When NbWSi (#189) is calculated with PET-OMat-S (machine-learned potential), the bulk modulus B_0 is 222 GPa.